Computed values

| Crystal | Space group | System | Method | Remark | Result |
|---|---|---|---|---|---|
| CuCl(110) facet | - | reaction Cu* + Cl* + HI(g) → CuI* + HCl(g) at a top Cu atom (originally bonded to 3 Cl), in-plane supercell area: 1.60 nm2 | HSE06-D3(BJ)//r²SCAN+rVV10 | not checked against measurements; the whole slab distorted, so it may not be the real surface | ΔE_uptake of the ligand -0.68 eV |
| stepped V(110) surface with a single Zr adatom at a close-packed step | - | - | transition-state theory on RPBE with PBEsol's prefactor | the same calculation in r2SCAN+rVV10 missed its lab check on barriers | per-path rate constant for interlayer hopping down the step at 25 °C 1.6e-09 s⁻¹; per-path rate constant for interlayer hopping down the step at 100 °C 2.7e-05 s⁻¹; per-path rate constant for interlayer hopping down the step at 250 °C 1.9 s⁻¹; per-path rate constant for interlayer hopping down the step at 400 °C 910 s⁻¹ |
| β-Si3N4(0001) covered with NH2 (6.0 nm⁻²) and NH (6.0 nm⁻²) | - | band of the bend of CH bonded to two C and Ru (mixed with the wag of CH2 bonded to two C; the 2nd highest in wavenumber of 7 such; one mode per cell) at the reacting site after the step Ru(chd)(CO)3 → Ru(chd)(CO)2* + CO (chd = 1,3-cyclohexadiene), slab model with a cell area of 1.5 nm² | rev-vdW-DF2 | such values missed their lab check in r2SCAN+rVV10; the product may have lower forms | harmonic frequency ω 1312 1/cm |
| CdSe:Br (wurtzite, P6₃mc) with Br replacing 2.78% of the Se atoms (4.9×10²⁰ cm⁻³) | - | periodic doping with neutral atoms, cell held at the pristine r2SCAN+rVV10 size and shape | r2SCAN | not checked against measurements | Δ_SOC(E_F − E_C) for the undoped host with rigid bands at the same electron concentration n 0.002 eV |
| Mo substituting for Al at the Σ3 (111)[1-10] symmetric tilt grain boundary in CsCl-type NiAl | - | 1.76 solute atoms per nm² | r²SCAN + Landauer transport | this method missed its lab check on pure metals' clean boundaries; may not be converged | solute-induced increase in specific grain boundary resistance 0.607 fΩ m²; areal resistance 1.31 fΩ m²; mean reflection coefficient for electrons 58.5 %; G/A (Landauer) 0.4480 ×10¹⁵ S/m² |
| beta-Ga2O3 | C2/m | Fe on Ga's site next to S on O's site, in its lowest form at each charge | HSE06 | not checked against measurements | charge-state transition level (0/−) referenced to the VBM 3.57 eV; pressure coefficient of the (0/-1) transition level relative to the valence band maximum 18 meV/GPa; pressure coefficient of E_C − ε(0/-1) 29 meV/GPa |
| zinc blende Al0.67Sc0.33N co-doped with 8.33% Zn and 8.33% Hf on the cation sites | - | fully relaxed, single Al24Sc16Hf4Zn4N48 SQS | r²SCAN+rVV10 | - | effective coordination of Hf atoms 4.0; mean interatomic distance from Hf to its bonded neighbors 2.038 Å; effective coordination of N atoms 3.8; mean interatomic distance from N to its bonded neighbors 1.976 Å |
| indiffusion of atomic fluorine at the silicon/titanium-terminated Ti5Si3(0001) surface | - | θ_F = 4.2 nm⁻² (2 atoms/cell), least-bound adatom, IS: lowest on-surface minimum, FS: lowest subsurface minimum at depth ≤ 2.15 Å, rest of the adlayer still adsorbed | RPBE + harmonic transition-state theory on rescaled rev-vdW-DF2 geometries and vibrations | not checked against measurements; the saddle leads to a state with another adatom moved | decimal logarithm of the rate constant k in reciprocal seconds at 200 °C -5.4; decimal logarithm of the rate constant k in reciprocal seconds at 300 °C -2.3; decimal logarithm of the rate constant k in reciprocal seconds at 400 °C -0.2 |
| model 2 of an amorphous SiO2 film on amorphous InGaZnO4 | - | Si atom (bonded to 4 O at 1.58 to 1.79 Å; 5.2 Å from the defect's centre; 4.5 Å into the amorphous SiO2 from the interface) at an O vacancy with added 2 H (charge +4; 0.2 Å into the amorphous SiO2 from the interface) in a stack | PBEsol ΔSCF on HSE06 geometries | atoms' shifts narrowly missed their lab check; one small model of the interface; atoms move off their sites; the passivant doesn't stay bonded at the defect; the frozen core made Si's shifts 12% too large in test molecules | Si 2p core-level shift relative to the same atom in the defect-free structure 3.18 eV; Si 2p chemical shift due to initial-state effects, relative to the same atom in the defect-free system 3.21 eV; final-state contribution to the Si 2p core-level shift relative to the same atom without the defect -0.03 eV |
| IrSi | Pnma | Co diffusing by the vacancy mechanism, replacing silicon, paired with a silicon vacancy, b the shortest and c the longest axis | PBEsol on r²SCAN geometries | not checked against measurements; an upper bound; activation energies built on it missed their lab check | migration energy along [010] 0.61 eV; upper bound on the 3D migration barrier 1.70 eV; highest saddle-point energy for solute jumps, relative to the most stable solute–vacancy pair 0.33 eV |
| Mo substituting for Si at the (131) twin boundary in C54 TiSi2 | - | 1.37 solute atoms per nm², with a the shortest axis and c the longest | PBEsol | not checked against measurements | segregation energy at the most favourable site relative to the corresponding bulk TiSi2 site, negative if bound -0.99 eV |
| transition state of the gas-phase oxidative addition Ir(hfac)(CO) + CH3OH → IrH(CH3O)(hfac)(CO) | - | singlet path; hfac: hexafluoroacetylacetonate | ωB97X-D3(BJ) | - | abs(ν_imag) 1175 1/cm; Hirshfeld fragment charge (first reactant) 0.03 e |
| hydroxylated (-111) surface of monoclinic HfO2 with 2.3 terminal and 2.3 bridging OH groups per nm² | - | Cl atom (in Cl2P; bonded to P) of reacted PCl3 (split into Cl2P (on Hf and O) and Cl (on Hf)), adsorbate coverage of 0.76 per nm² | r²SCAN+rVV10 | other products may be lower | bond length d(Cl-P) 2.11 Å; vertical position with respect to the top non-H surface atom prior to adsorption 1.7 Å |
| Ir(111), with a quarter layer of O in fcc hollows (2×2) | - | surface Ir atom (bonded to 9 Ir, and to Cl of the adsorbate; 1.2 Å below the adsorbate-free surface's top heavy atom; one of 3 alike) beside reacted SiMe2Cl2 (split into C2H6ClSi (on Ir and O) and Cl (on Ir)), coverage 0.98 per nm² | RPBE ΔSCF on r²SCAN+rVV10 geometries | its lab check passed, but had no case like this; other products may be lower | BE(Ir 4f7/2) relative to the Fermi edge with single-line experimental calibration 60.43 eV; XPS chemical shift of Ir 4f7/2 from the substrate component -0.38 eV |
| Si3N4 on polar-face Al0.25Ga0.75N | - | Si atom (bonded to 3 N at 1.73 to 2.10 Å and 1 Ga at 2.53 Å; 2.5 Å from the defect's centre; 1.7 Å into the amorphous Si3N4 from the interface at the metal face (0001) of Al0.25Ga0.75N) at a Ga dangling bond (backed by three N) (charge -1; 0.5 Å into the Al0.25Ga0.75N from the interface at the metal face (0001) of Al0.25Ga0.75N) in a stack | HSE06 | one small model of the interface; the defect has rebonded away from its first site | ground-state intrinsic atomic orbital (IAO) charge on the silicon atom 1.03 e |
| oxygen vacancy with incorporated hydrogen near the interface between amorphous La2O3 and the amorphous SiO2 beneath it | - | 0.3 Å into the a-SiO2 from interface 1 | HSE06 | one site in one model; not checked against measurements | binding energy with respect to atomic H (positive = exothermic binding), q = +1 → +1 4.03 eV; binding energy with respect to atomic H (positive = exothermic binding), q = 0 → 0 1.75 eV; binding energy of H relative to a free H atom (positive if bound), Fermi level at midgap of amorphous La2O3 3.62 eV |
| amorphous ternary oxide containing indium and zinc in a mole ratio of 1 to 1 | - | In atom (bonded to 6 O; 3.96 Å from the defect) at interstitial H (charge -1; as H on metal; nearest metals Zn at 1.6 Å, Zn at 1.7 Å, In at 3.3 Å, Zn at 3.5 Å and In at 3.6 Å) | LAK on r²SCAN geometries | such values missed their lab check, which had only other elements; a learned potential made the glass; usually not the lowest form at this charge | indium-115 quadrupolar coupling C_Q -288 MHz |
| uncoated TiN(100) substrate | - | ordered monolayer of the alkyne C12H5F17 (R-C≡CH → RCC* + ½ H2, R = 1H,1H,2H,2H-perfluorodecyl), grafting density 3.74 molecules/nm², 2 per simulation cell | r²SCAN+rVV10 on rev-vdW-DF2 geometries | this kind of calculation missed its lab check; such changes were mostly too negative | coating-induced work function change 2.64 eV |
| GaN | - | Ru_Ga center, charge 0, spin 1/2, about Cs symmetry, nucleus: N with 3 Ga at 1.91 to 1.95 Å and 1 Ru at 2.03 Å, 2.03 Å from the atom with the most spin, mean of 2 alike | DD-PBE0 on HSE06 geometries | - | isotropic hyperfine parameter A_iso of ¹⁴N 13.8 MHz; nitrogen-14 anisotropic hyperfine parameter (A∥ − a)/2 4.35 MHz; C_Q(¹⁴N) -0.60 MHz; Voronoi atomic spin population ρ 0.075 electrons |
| short-circuited Re(0001)/HfO2(001)/Re(0001) capacitor with a polar Pca2_1 film | - | 8 cation layers, hexagonal close-packed Re strained into lattice match with the film, sharp-interface monodomain model, P relative to Fm-3m fluorite | self-consistent HSE06 on r²SCAN+rVV10 geometries | not checked against measurements; the electrode is strained by up to 5.3%; a hybrid is unreliable in the metal | E_⊥ in the film (normal to the film plane, negative if opposing P) 8.5 MV/cm |
| Nb | Im-3m | lanthanum impurity atoms dissolved | r2SCAN | this method missed its lab check on differences between solutes | equilibrium activation enthalpy of vacancy-assisted diffusion, with its most stable site as the zero of energy 2.90 eV |
| theta-Al2O3 | C2/m | Pd migration by the interstitial mechanism, path: the lowest for long-range travel along one line, charge +2 | PBEsol | not checked against measurements | barrier height for migration 1.05 eV |
| ZrHfO4 | Pc | La_Hf-N_O complex, polar orthorhombic phase, Hf and Zr in alternate (001) planes, charge +2, on the O site with 2 Hf at 2.12 to 2.24 Å and 2 Zr at 2.15 to 2.26 Å, atom: O with 1 Hf at 2.08 Å, 2 Zr at 2.12 to 2.22 Å, 1 La at 2.48 Å and 1 N at 2.66 Å, 2.5 Å from the defect | r²SCAN ΔSCF | such values missed their lab check | ΔE_B(O 1s) relative to the same site in the perfect lattice 0.31 eV; ΔE_B(O 1s) relative to the perfect-crystal O site average 0.53 eV; O 1s BE shift due to initial-state effects, relative to the same lattice site in the pristine bulk 0.32 eV; final-state contribution to the O 1s core-level shift relative to the same site in the perfect crystal -0.01 eV |
| WF6 adsorbed on bare monoclinic ZrO2(001) | - | coverage 0.93 per nm², reacted: split into WOF4 (with O from the surface, on O and Zr) and 2 × F (on Zr), 2 W-F bonds opened | ωB97M-V//r²SCAN+rVV10 | not checked against measurements; the surface is metastable, as it has a lower form; other products may be lower | adsorption energy of the reacted state relative to the gas-phase molecule (negative if exothermic) -5.76 eV |
| RhSi | Pnma | Ca_Rh center, chemical-potential range limited by precipitation of the pure elements or by vacancies forming spontaneously, without other compounds as competing phases | r2SCAN | not checked against measurements | defect formation energy of dissolved Ca, Rh-rich chemical potentials, bulk Ca reference 3.61 eV; defect formation energy of dissolved Ca, Si-rich chemical potentials, bulk Ca reference 1.92 eV |
| dicobalt hexacarbonyl tert-butylacetylene adsorbed on Si0.5Ge0.5(100)-(2×1), with one Cl on each dimer atom | - | coverage 0.41 × 10¹⁴ cm⁻², molecular state | HSE06-D3//r²SCAN+rVV10 | not checked against measurements; one random arrangement of the alloy | ΔE_ads (negative means binding) -0.67 eV |
| HfSiO4 | I4_1/amd | Ti_Hf-V_Si complex, most stable geometry for each charge state | HSE06 | the supercell may bias an open shell's anisotropy; not checked against measurements | dE_f/dε_∥ ((001) biaxial strain, tension positive, charge state -3, E_F = E_VBM) -61 meV/%; dE_f/dε for uniaxial stress ∥ [100] (ε > 0 in tension, q = -3, E_F = E_VBM, min. over orientations) -32 meV/%; upper limit over orientations of the formation energy vs. tensile strain slope, uniaxial stress along [100], charge -3, Fermi energy at the valence band edge -26 meV/% |
| TaCp(CO)3 adsorbed on N-terminated ε-TaN(10-11) | - | - | RPBE//rev-vdW-DF2 | the same calculation in rev-vdW-DF2 missed its lab check; some starts fell apart, so it may be short-lived | formation energy relative to Ta(s), CH4(g), H2O(g) and H2(g) 9.63 eV |
| initially clean asymmetric-dimer Ge(100)-p(2×2) with HCl added to a coverage of 0.8 × 10¹⁴ cm⁻² | - | recoil ejection of GeCl from the surface, 6.716 eV center-of-mass recoil of GeCl along the outward normal, with its Ge atom 2.04 Å below the highest atom and 3 Ge-Ge bonds to the substrate, cell area 1.28 nm², T = 0 K, one trajectory | r²SCAN molecular dynamics | - | kinetic energy of the GeCl centre-of-mass motion normal to the surface after 16.19 fs 5.89 eV; kinetic energy of the GeCl centre-of-mass motion normal to the surface after 31.59 fs 4.47 eV; kinetic energy of the GeCl centre-of-mass motion normal to the surface after 51.39 fs 3.24 eV; kinetic energy of the GeCl centre-of-mass motion normal to the surface after 73.39 fs 2.46 eV; kinetic energy of the GeCl centre-of-mass motion normal to the surface after 99.79 fs 1.81 eV; kinetic energy of the GeCl centre-of-mass motion normal to the surface after 128.39 fs 1.31 eV |
| MgO | - | Ga_Mg-Na_Mg complex, charge 0, atom: Ga with 6 O at 2.00 to 2.07 Å, part of the defect | PBEsol ΔSCF on r²SCAN geometries | such values missed their lab check, which had only other elements | Ga 2p core-level binding energy shift relative to substitutional Ga on the Mg site in charge state +1 -0.42 eV |
| amorphous In-Ga-Zn oxide (In:Ga:Zn = 2:1:3) | - | O atom (bonded to 1 In, 1 Ga and 2 Zn; 3.83 Å from the defect) at an O vacancy holding one H (charge +1; as H on metal; the missing O was bonded to 2 In and 2 Zn; nearest metals Zn at 1.8 Å, In at 2.0 Å, In at 2.5 Å, Zn at 2.7 Å and In at 3.5 Å) | r2SCAN | not checked against measurements; a learned potential made the glass; without the cell's charged background, about 0.2 eV higher per unit of positive charge; with the core hole its sign may differ | initial-state O 1s core-level shift (CLS) from the mean O binding energy in the defect-free film 0.93 eV; initial-state ΔBE(O 1s) vs. the same atom without the defect -0.01 eV |
| amorphous phase of Sc2O3 | - | reaction Sc-O + HF → Sc-F + H-O of one molecule with one Sc-O bond, at one 2.06 Å bond picked for a low transition state, with the attacked Sc bonded to 6 O, and the leaving O to 4 Sc at angles of 98°, 103° and 145° to the bond, in the product | r²SCAN+rVV10 | a learned potential made the glass; other bonds change too; the molecule falls apart with no barrier; the attacked bond doesn't fully break | distance between the attacked Sc and the leaving O 2.16 Å; Sc–F distance (attacked atom to the molecule's F) 2.54 Å; separation of the migrating hydrogen from the molecule-derived fluorine 3.16 Å; d(O_leaving–H_transferred) 0.98 Å |